AlInMnNi intermetallic in P4mm, 1:1 superlattice by PET-OMat-S (machine-learned potential) → formation enthalpy -0.19 eV atom⁻¹
magnesium indium silicide Mg3In3Si2 in Pm by PET-MAD-S 1.6 (machine-learned potential) → formation enthalpy 0.09 eV atom⁻¹
CsSnClBr2 in P4/mmm by DFT (r2SCAN) → formation enthalpy -1.51 eV atom⁻¹
InGaNAs in Pc, 2:2 superlattice by DFT (PBEsol) → formation enthalpy 0.01 eV atom⁻¹
NbWSSe3 in Pmm2 by DFT (PBE) (remark: doubtful: it includes the strain energy of another functional's geometry) → formation enthalpy -0.75 eV atom⁻¹
Ba6PNBi2 in P-3m1, 1:1 superlattice by PET-OMat-S+D3(BJ) (machine-learned potential) → formation enthalpy -0.82 eV atom⁻¹
CoNiGeSi in P2_1/m, 1:1 superlattice by DFT (PBE) → formation enthalpy -0.39 eV atom⁻¹
PtPdTe2S2 in Pm by PBE+D3(BJ) → formation enthalpy -0.37 eV atom⁻¹